Simulation summary

At the DFT-PBEsol level, a Pt-for-Ni substitution (Pt_Ni) in CuAl2-type NiTa2 (substitution level 1/8) shows a ΔE_sub of -0.59 eV.
According to TASK, the (110) FeIr4Ru surface in Pmmm, #47 (d_slab = 4.4 Å) (remark: doubtful) has a work function Φ of 5.01 eV.
At the DFT (LDA) level, Ni substituting for Pd in PdGa5 in I4/mcm (1 in 4) (remark: doubtful) shows a mean density of states in a window of roughly ±0.4 eV centred on E_F of 0.255 states/eV per atom.
At the mBEEF level, a neutral W-site vacancy (V_W) (site 4 of 4) in Mo7W5 in P2/m, #10 (24-atom simulation cell) shows a mean density of states in a window of roughly ±0.4 eV centred on E_F of 0.568 states/eV per atom.
Measurements on undoped Zn2TiO4 (cubic inverse spinel, Fd-3m) find an optical gap of 3.44 eV (direct Tauc plot, phase assigned within multiphase powder, diffuse reflectance Tauc plot). At the DFT-HSE06 level, Cd substituting for Zn in Zn2TiO4 in Fd-3m (1 in 8) shows a theoretical maximum gap around the Fermi energy of 4.787 eV and a theoretical E_gap (HOMO-LUMO) of 4.787 eV.
At the rVV10 level, a two-dimensional structure of HfS3Se3Zr2 in R3, #146 (number of layers: 2) (remark: doubtful) shows an electron affinity χ of 5.28 eV.
At the PET-OMat-S (machine-learned potential) level, LuAu3 in Pmmn shows a V/N of 19.3 Å3/atom.
According to DFT-PBEsol, a neutral Cl-site vacancy (V_Cl) (2-fold site) in potassium manganese chloride in I4/mcm, #140 (30-atom simulation cell) has a mean radial displacement of the defect's first coordination shell (positive outward) of 0.241 Å and a largest atomic shift in the host crystal of 0.241 Å.
According to DFT-r2SCAN, an In-for-Ag substitution (In_Ag) (14-fold site) in Ag3Ca2Sc in P4/mmm, #123 (substitution level 1/12) has a cell parameter a of 3.557 Å, a c-axis length of 11.10 Å, an average distance from the dopant site to its 14 nearest neighbors of 3.431 Å and a relative change in volume per atom of 1.172 %.
According to r²SCAN+SOC, a Lu-for-Y substitution (Lu_Y) (14-fold site) in In2PdY6 in P-62m, #189 (substitution level 1/18) has a mean density of states in a window of roughly ±0.4 eV centred on E_F of 1.273 states/eV per atom.
According to DFT-r2SCAN, a neutral Os-site vacancy (V_Os) in Ba6N6OOs2 in R-3, #148 (30-atom simulation cell) has a mean radial displacement of the defect's first coordination shell (positive outward) of 0.657 Å and a largest atomic shift in the host crystal of 0.675 Å.
According to r²SCAN+rVV10, the (100) surface of Ti3In in I4/mmm (8.0 Å film) has a mean density of states in a window of roughly ±0.2 eV centred on E_F of 1.086 states/eV per atom.